We ran r²SCAN+U on monoclinic cerium orthoniobate and found that its r.m.s. amplitude of vibration of cerium parallel to the a axis at 298 K is 0.076 Å, its root-mean-square displacement of cerium atoms along b at 298 K is 0.077 Å, its u_rms,∥c(Ce, 298 K) is 0.079 Å, its r.m.s. amplitude of vibration of niobium parallel to the a axis at 298 K is 0.075 Å, its root-mean-square displacement of niobium atoms along b at 298 K is 0.085 Å and its u_rms,∥c(Nb, 298 K) is 0.066 Å.
When BaP4Te2 (Pnma) is calculated with r²SCAN+rVV10, the r.m.s. amplitude of vibration of tellurium parallel to the a axis at 298 K is 0.112 Å, the root-mean-square displacement of tellurium atoms along b at 298 K is 0.115 Å and the u_rms,∥c(Te, 298 K) is 0.124 Å.
We ran DFT-r2SCAN on beta-iron tetraphosphide (C2/c) and found that its r.m.s. amplitude of vibration of iron parallel to the a axis at 298 K is 0.051 Å, its root-mean-square displacement of iron atoms along b at 298 K is 0.049 Å, its u_rms,∥c(Fe, 298 K) is 0.052 Å, its r.m.s. amplitude of vibration of phosphorus parallel to the a axis at 298 K is 0.057 Å, its root-mean-square displacement of phosphorus atoms along b at 298 K is 0.059 Å and its u_rms,∥c(P, 298 K) is 0.061 Å.
When CuSbS3 (R-3) is calculated with r²SCAN+rVV10, the u_rms,∥c(Cu, 298 K) is 0.162 Å, the u_rms,⊥c(Cu, 298 K) is 0.097 Å, the u_rms,∥c(Sb, 298 K) is 0.147 Å, the u_rms,⊥c(Sb, 298 K) is 0.077 Å, the u_rms,∥c(S, 298 K) is 0.139 Å and the u_rms,⊥c(S, 298 K) is 0.090 Å.
When barium gadolinium fluoride (C2/c) is calculated with DFT-r2SCAN, the r.m.s. amplitude of vibration of fluorine parallel to the a axis at 298 K is 0.110 Å, the root-mean-square displacement of fluorine atoms along b at 298 K is 0.114 Å and the u_rms,∥c(F, 298 K) is 0.121 Å.
We ran DFT-r2SCAN on In3MnMg2S8 (C2/m) and found that its r.m.s. amplitude of vibration of indium parallel to the a axis at 298 K is 0.111 Å, its root-mean-square displacement of indium atoms along b at 298 K is 0.100 Å, its u_rms,∥c(In, 298 K) is 0.104 Å, its r.m.s. amplitude of vibration of sulfur parallel to the a axis at 298 K is 0.100 Å, its root-mean-square displacement of sulfur atoms along b at 298 K is 0.096 Å and its u_rms,∥c(S, 298 K) is 0.095 Å.
We ran r²SCAN+U on MnSiB2O6 (R-3) and found that its u_rms,∥c(O, 298 K) is 0.076 Å and its u_rms,⊥c(O, 298 K) is 0.061 Å.
We ran DFT-r2SCAN on Ca10P6O24S (P-3) and found that its u_rms,∥c(S, 298 K) is 0.114 Å and its u_rms,⊥c(S, 298 K) is 0.086 Å.
When CuErBaSe3 (Cmcm) is calculated with r²SCAN+rVV10, the r.m.s. amplitude of vibration of barium parallel to the a axis at 298 K is 0.086 Å, the root-mean-square displacement of barium atoms along b at 298 K is 0.101 Å, the u_rms,∥c(Ba, 298 K) is 0.127 Å, the r.m.s. amplitude of vibration of erbium parallel to the a axis at 298 K is 0.085 Å, the root-mean-square displacement of erbium atoms along b at 298 K is 0.095 Å and the u_rms,∥c(Er, 298 K) is 0.084 Å.
We ran r²SCAN+U on columbite cobalt(II) niobate and found that its r.m.s. amplitude of vibration of cobalt parallel to the a axis at 298 K is 0.078 Å, its root-mean-square displacement of cobalt atoms along b at 298 K is 0.074 Å, its u_rms,∥c(Co, 298 K) is 0.068 Å, its r.m.s. amplitude of vibration of niobium parallel to the a axis at 298 K is 0.063 Å, its root-mean-square displacement of niobium atoms along b at 298 K is 0.063 Å and its u_rms,∥c(Nb, 298 K) is 0.059 Å.
We ran DFT-r2SCAN on sodium acid fluoride (Pnnm) and found that its r.m.s. amplitude of vibration of fluorine parallel to the a axis at 298 K is 0.129 Å, its root-mean-square displacement of fluorine atoms along b at 298 K is 0.139 Å and its u_rms,∥c(F, 298 K) is 0.156 Å.
We ran r²SCAN+U on Co3B7O13I (R3c) and found that its u_rms,∥c(I, 298 K) is 0.090 Å and its u_rms,⊥c(I, 298 K) is 0.088 Å.
When barium gallate (P63) is calculated with DFT-r2SCAN, the u_rms,∥c(Ba, 298 K) is 0.095 Å, the u_rms,⊥c(Ba, 298 K) is 0.098 Å, the u_rms,∥c(Ga, 298 K) is 0.084 Å, the u_rms,⊥c(Ga, 298 K) is 0.078 Å, the u_rms,∥c(O, 298 K) is 0.127 Å and the u_rms,⊥c(O, 298 K) is 0.107 Å.
When HfTaP3O12 (R3c) is calculated with DFT-r2SCAN, the u_rms,∥c(O, 298 K) is 0.120 Å and the u_rms,⊥c(O, 298 K) is 0.118 Å.
We ran DFT-r2SCAN on Sc5CsS8 (C2/m) and found that its r.m.s. amplitude of vibration of cesium parallel to the a axis at 298 K is 0.211 Å, its root-mean-square displacement of cesium atoms along b at 298 K is 0.122 Å, its u_rms,∥c(Cs, 298 K) is 0.176 Å, its r.m.s. amplitude of vibration of scandium parallel to the a axis at 298 K is 0.093 Å, its root-mean-square displacement of scandium atoms along b at 298 K is 0.086 Å and its u_rms,∥c(Sc, 298 K) is 0.095 Å.
We ran DFT-r2SCAN on BeCdSe2 (Pmc21) and found that its r.m.s. amplitude of vibration of selenium parallel to the a axis at 298 K is 0.101 Å, its root-mean-square displacement of selenium atoms along b at 298 K is 0.098 Å and its u_rms,∥c(Se, 298 K) is 0.094 Å.
When La3SbO7 (Cmcm) is calculated with DFT-r2SCAN, the r.m.s. amplitude of vibration of oxygen parallel to the a axis at 298 K is 0.100 Å, the root-mean-square displacement of oxygen atoms along b at 298 K is 0.090 Å and the u_rms,∥c(O, 298 K) is 0.081 Å.
We ran DFT-r2SCAN on ZrMnLa2S6 (P21/c) and found that its r.m.s. amplitude of vibration of zirconium parallel to the a axis at 298 K is 0.092 Å, its root-mean-square displacement of zirconium atoms along b at 298 K is 0.089 Å, its u_rms,∥c(Zr, 298 K) is 0.090 Å, its r.m.s. amplitude of vibration of sulfur parallel to the a axis at 298 K is 0.102 Å, its root-mean-square displacement of sulfur atoms along b at 298 K is 0.095 Å and its u_rms,∥c(S, 298 K) is 0.098 Å.
When Nb2Se9 (P-1) is calculated with r²SCAN+rVV10, the r.m.s. amplitude of vibration of niobium parallel to the a axis at 298 K is 0.109 Å, the root-mean-square displacement of niobium atoms along b at 298 K is 0.108 Å, the u_rms,∥c(Nb, 298 K) is 0.107 Å, the r.m.s. amplitude of vibration of selenium parallel to the a axis at 298 K is 0.137 Å, the root-mean-square displacement of selenium atoms along b at 298 K is 0.136 Å and the u_rms,∥c(Se, 298 K) is 0.134 Å.
When double perovskite TiMnLa2O6 is calculated with r²SCAN+U, the r.m.s. amplitude of vibration of titanium parallel to the a axis at 298 K is 0.064 Å, the root-mean-square displacement of titanium atoms along b at 298 K is 0.066 Å, the u_rms,∥c(Ti, 298 K) is 0.064 Å, the r.m.s. amplitude of vibration of oxygen parallel to the a axis at 298 K is 0.085 Å, the root-mean-square displacement of oxygen atoms along b at 298 K is 0.088 Å and the u_rms,∥c(O, 298 K) is 0.087 Å.
We ran r²SCAN+U on Ca2YMoO6 (P21/c) and found that its r.m.s. amplitude of vibration of calcium parallel to the a axis at 298 K is 0.088 Å, its root-mean-square displacement of calcium atoms along b at 298 K is 0.082 Å, its u_rms,∥c(Ca, 298 K) is 0.097 Å, its r.m.s. amplitude of vibration of yttrium parallel to the a axis at 298 K is 0.067 Å, its root-mean-square displacement of yttrium atoms along b at 298 K is 0.067 Å and its u_rms,∥c(Y, 298 K) is 0.066 Å.
We ran r²SCAN+U on VSiO3 (C2/c) and found that its r.m.s. amplitude of vibration of vanadium parallel to the a axis at 298 K is 0.064 Å, its root-mean-square displacement of vanadium atoms along b at 298 K is 0.062 Å, its u_rms,∥c(V, 298 K) is 0.065 Å, its r.m.s. amplitude of vibration of silicon parallel to the a axis at 298 K is 0.057 Å, its root-mean-square displacement of silicon atoms along b at 298 K is 0.060 Å and its u_rms,∥c(Si, 298 K) is 0.057 Å.
We ran r²SCAN+rVV10 on Ba3SiO (Pnma) and found that its r.m.s. amplitude of vibration of oxygen parallel to the a axis at 298 K is 0.112 Å, its root-mean-square displacement of oxygen atoms along b at 298 K is 0.114 Å and its u_rms,∥c(O, 298 K) is 0.114 Å.
We ran DFT-r2SCAN on WLi4O5 (P-1) and found that its r.m.s. amplitude of vibration of lithium parallel to the a axis at 298 K is 0.119 Å, its root-mean-square displacement of lithium atoms along b at 298 K is 0.130 Å, its u_rms,∥c(Li, 298 K) is 0.123 Å, its r.m.s. amplitude of vibration of tungsten parallel to the a axis at 298 K is 0.066 Å, its root-mean-square displacement of tungsten atoms along b at 298 K is 0.077 Å and its u_rms,∥c(W, 298 K) is 0.061 Å.